{"compound": "AuGeTeO6", "space_group": "C2/c", "method": "r²SCAN", "nearest neighbours (Ge–O) [Å]": 1.85, "nearest neighbours (Te–O) [Å]": 1.90, "nearest neighbours (Au–O) [Å]": 2.12}
{"compound": "CsGdMo2O8", "space_group": "P2/c", "method": "r²SCAN", "mean Bader charge (Cs) [e]": 0.92, "mean Bader charge (Gd) [e]": 2.27, "mean Bader charge (Mo) [e]": 2.74, "mean Bader charge (O) [e]": -1.08}
{"compound": "La2Pt4ScSn3", "space_group": "P-4m2", "method": "r²SCAN", "states at Fermi level with spin-orbit coupling [per eV per atom]": 0.70}
{"compound": "CaP2SrZn", "space_group": "Cmc21", "method": "r²SCAN", "quadrupole coupling size (Ca) [MHz]": 2.86, "highest NQR line (Ca) [MHz]": 0.614, "field gradient Vzz (Zn) [×10²¹ V/m²]": 11.7, "field gradient's asymmetry (Zn)": 0.00, "quadrupole coupling size (Zn) [MHz]": 34.6, "highest NQR line (Zn) [MHz]": 10.4}
{"compound": "Ag2BeGeS4", "space_group": "I-4", "method": "r²SCAN shifted to the HSE06 gap", "calculated onset above band gap [eV]": 0.14, "onset of direct absorption at 10 per μm [eV]": 3.34, "direct absorption at 589 nm [per μm]": 0.00, "efficiency of an ideal solar cell 0.5 μm thick by direct absorption [%]": 7.3}
{"compound": "Cu4SrZn8", "space_group": "I4/mmm", "method": "r²SCAN", "quadrupole coupling size (Cu) [MHz]": 10.8, "highest NQR line (Cu) [MHz]": 5.41}
{"compound": "BiLaO4", "space_group": "P21/c", "method": "r²SCAN shifted to the HSE06 gap", "refractive index at long wavelengths": 2.23, "electronic permittivity": 4.98, "refractive index at 589 nm": 2.40, "birefringence at long wavelengths": 0.057, "birefringence at 589 nm": 0.092, "onset of direct absorption at 1 per μm [eV]": 2.52}
{"compound": "CdNa2O8S2", "space_group": "C2/c", "method": "r²SCAN", "elastic constant (C44) [GPa]": 31.3, "elastic constant (C55) [GPa]": 21.1, "elastic constant (C66) [GPa]": 36.5, "elastic constant (C15) [GPa]": 15.6, "elastic constant (C25) [GPa]": 2.0, "elastic constant (C35) [GPa]": 5.2}
{"compound": "AlCaGa", "space_group": "C2/m", "method": "r²SCAN", "quadrupole coupling size (Ga) [MHz]": 10.5, "highest NQR line (Ga) [MHz]": 5.54, "field gradient Vzz (Al) [×10²¹ V/m²]": -0.94, "field gradient's asymmetry (Al)": 0.95, "quadrupole coupling size (Al) [MHz]": 3.33, "highest NQR line (Al) [MHz]": 0.888}
{"compound": "BaCu2RhF8", "space_group": "C2/m", "method": "r²SCAN+U", "magnetisation [T]": 0.068, "spin polarisation at Fermi level [%]": -100}
{"compound": "CdNpF6", "space_group": "R-3", "method": "r²SCAN", "net moment [μB per atom]": 0.38}
{"compound": "Ge3O9Sb2", "space_group": "P63/m", "method": "r²SCAN+rVV10 shifted to the HSE06 gap", "onset of direct absorption at 1 per μm [eV]": 5.18, "calculated onset above band gap [eV]": 0.71, "onset of direct absorption at 10 per μm [eV]": 5.47, "direct absorption at 589 nm [per μm]": 0.00, "efficiency of an ideal solar cell 0.5 μm thick by direct absorption [%]": 0.0}